Task: estimate the r2SCAN meta-GGA result for TiTa8W2 (C2/m).
Answer: elastic constant (C44) 66.6 GPa, elastic constant (C55) 65.0 GPa, elastic constant (C66) 79.0 GPa, elastic constant (C15) -0.4 GPa, elastic constant (C25) 1.6 GPa and elastic constant (C35) -5.8 GPa

Q: What does r2SCAN meta-GGA give for NH4AlBP2O8(OH) (P2_1/c)?
A: The elastic constant (C46) is 21.9 GPa.

Q: What does r²SCAN+U give for Zn2Mn(PO4)2 (P-1)?
A: The elastic constant (C45) is -11.0 GPa, the elastic constant (C46) is 4.4 GPa and the elastic constant (C56) is 1.8 GPa.

Q: What does r²SCAN+rVV10 give for Hg2SnS2Br2 (P2_1/c)?
A: The elastic constant (C44) is 9.1 GPa, the elastic constant (C55) is 11.9 GPa, the elastic constant (C66) is 13.1 GPa, the elastic constant (C15) is 0.3 GPa, the elastic constant (C25) is 0.1 GPa and the elastic constant (C35) is 1.2 GPa.

Task: estimate the r2SCAN meta-GGA result for Cu3Zn2Ga (Cmmm).
Answer: elastic constant (C11) 228 GPa, elastic constant (C12) 43.2 GPa, elastic constant (C13) 131 GPa, elastic constant (C22) 227 GPa, elastic constant (C23) 130 GPa and elastic constant (C33) 135 GPa

Task: estimate the r2SCAN meta-GGA result for Mg4Ir7Sb6 (Im-3m).
Answer: elastic constant (C11) 265 GPa, elastic constant (C12) 97.0 GPa and elastic constant (C44) 68.1 GPa

Q: What does r2SCAN meta-GGA give for Ti3Ta (Imm2)?
A: The elastic constant (C44) is 33.8 GPa, the elastic constant (C55) is 24.9 GPa and the elastic constant (C66) is 31.3 GPa.

Q: What does r2SCAN meta-GGA give for SrMg7Al5 (Imm2)?
A: The elastic constant (C11) is 95.8 GPa, the elastic constant (C12) is 31.8 GPa, the elastic constant (C13) is 27.5 GPa, the elastic constant (C22) is 99.1 GPa, the elastic constant (C23) is 19.1 GPa and the elastic constant (C33) is 101 GPa.

Task: estimate the r2SCAN meta-GGA result for La2B3C2 (P2/m).
Answer: elastic constant (C44) 7.0 GPa, elastic constant (C55) 15.1 GPa, elastic constant (C66) 75.8 GPa, elastic constant (C15) 0.2 GPa, elastic constant (C25) -12.9 GPa and elastic constant (C35) 54.6 GPa

Q: What does r2SCAN meta-GGA give for La8Ir2Pt3 (C2/m)?
A: The elastic constant (C46) is 1.2 GPa.

Task: estimate the r2SCAN meta-GGA result for Li3BO3 (P2_1/c).
Answer: elastic constant (C46) -7.3 GPa

Task: estimate the r2SCAN meta-GGA result for FeCo3B4 (Pm).
Answer: elastic constant (C11) 505 GPa, elastic constant (C12) 204 GPa, elastic constant (C13) 198 GPa, elastic constant (C22) 500 GPa, elastic constant (C23) 226 GPa and elastic constant (C33) 405 GPa

Task: estimate the r²SCAN+U result for Cu3MgCr4O12 (Im-3).
Answer: elastic constant (C11) 379 GPa, elastic constant (C12) 152 GPa and elastic constant (C44) 106 GPa

Q: What does r²SCAN+U+rVV10 give for UTiI6 (C2/m)?
A: The elastic constant (C44) is 4.0 GPa, the elastic constant (C55) is 4.1 GPa, the elastic constant (C66) is 7.7 GPa, the elastic constant (C15) is 0.6 GPa, the elastic constant (C25) is -0.5 GPa and the elastic constant (C35) is -0.1 GPa.

Q: What does r2SCAN meta-GGA give for TiNiIn (P63/mmc)?
A: The elastic constant (C11) is 225 GPa, the elastic constant (C12) is 123 GPa, the elastic constant (C13) is 82.9 GPa, the elastic constant (C33) is 216 GPa and the elastic constant (C44) is 63.3 GPa.

Q: What does r2SCAN meta-GGA give for Sc2NiSi3 (Fmmm)?
A: The elastic constant (C11) is 152 GPa, the elastic constant (C12) is 49.7 GPa, the elastic constant (C13) is 50.2 GPa, the elastic constant (C22) is 283 GPa, the elastic constant (C23) is 107 GPa and the elastic constant (C33) is 286 GPa.